PBE0-D3(BJ) predicts that gaseous Mn(nacnac)2 (nacnac: N,N'-dimethyl-2,4-pentanediiminato) has a Mn-N distance (centre to ligand) of 2.069 Å, an intrinsic atomic orbital charge on the central Mn of 1.31 e and a Bader charge on the central Mn of 1.41 e.

r2SCAN-D4/SMD//B3LYP-D4 with no outer waters gives the aqueous conversion of [Pb(C2H3O2)(H2O)3]⁺ (roughly square pyramidal, singlet, ligand bound by 2 carboxyl O) to [Pb(C2H3O2)(H2O)2]⁺ (pyramidal, with the ion at the apex, singlet, ligand bound by 2 carboxyl O) (balanced by liquid water; ligand, in any protonation state: acetate) (remark: not checked against measurements) a standard Gibbs energy change at 25 °C of 3.9 kJ/mol.

ωB97M-V//PBE0-D3(BJ) gives the gas-phase reaction Co(hfac)3 → Co(hfac)2 + hfac (hfac: hexafluoroacetylacetonato) (remark: not checked against measurements; the functionals disagree widely) a bond dissociation enthalpy at 298 K of 193.9 kJ/mol, a Gibbs energy of reaction at 298 K and 1 bar of 113 kJ/mol, a Gibbs energy of reaction at 500 K and 1 bar of 56 kJ/mol and a Gibbs energy of reaction at 700 K and 1 bar of 0.0 kJ/mol.

optB88-vdW//rev-vdW-DF2 predicts that the reaction Ru(PhEt)(chd)* → Ru(cyclo[CH2CHCHCHCHCH])(PhEt)* + H* on Ru(0001) precovered with 7.5 NH per nm² (1.59 nm² cell, PhEt: ethylbenzene, chd: 1,3-cyclohexadiene) (remark: the same calculation in rev-vdW-DF2 missed its lab check on clean surfaces' barriers; any barrier to entering the layer is left out) has an energy of the transition state relative to the gas-phase reactant of -0.28 eV.

HSE06 on r2SCAN geometries gives an O atom (bonded to 2 Ga and 2 Zn; 2.46 Å from the defect) at interstitial H (charge -1; as H on metal; nearest metals Zn at 1.7 Å, In at 1.9 Å, Zn at 2.6 Å, Ga at 2.8 Å and Ga at 3.0 Å) in melt-quenched amorphous InGaZnO₄ (quench rate 270 K/ps) (remark: such values missed their lab check; a learned potential made the glass; usually not the lowest form at this charge) a quadrupole coupling C_Q of ¹⁷O of 3.71 MHz.

r2SCAN-D4/SMD//B3LYP-D4 gives the aqueous cleavage of the Si-N bond of Si(NHSiH3)3-NH2 (a cluster model of silicon nitride) by F⁻ with NH4⁺ (3 further explicit waters, etchant at 1 mol/L, its parts already together, an alternative to the lowest path found, associative path) (remark: this method missed its lab check; ωB97M-V's Si-N barriers are far below those from measured etch rates) a Gibbs energy barrier at 25 °C (largest rise from the reactants or any minimum reached first) of 50.0 kJ/mol.

r2SCAN predicts that Er-doped m-ZrO₂ (P21/c), 12.5 cat% Er, with 3.12% compensating O vacancies (stress-free, one quasi-random Zr28Er4O62 cell) (remark: not checked against measurements) has a mean optical permittivity of 4.69.

transition-state theory on optB88-vdW//r2SCAN+rVV10 predicts that the reaction RuCp2 → C10H9Ru* + H* (by C-H scission, on the surface's metal atoms; RuCp2 = bis(cyclopentadienyl)ruthenium) at a full inhibitor layer of 3-hexyne (bound by hexyne → C6H9* + ½ H2; 2.8 per nm²) on clean TiN(100) (1.78 nm² cell, gas at 10 Pa) (remark: not checked against measurements; a higher saddle may lie on the way; an unconfirmed saddle; its electronic state is in doubt; with estimated vibrations) has a Arrhenius activation energy of the reaction from the adsorbed state (250 °C) of 2.81 eV and a log10 of the rate constant of the reaction from the adsorbed state in s⁻¹ (250 °C) of -14.3.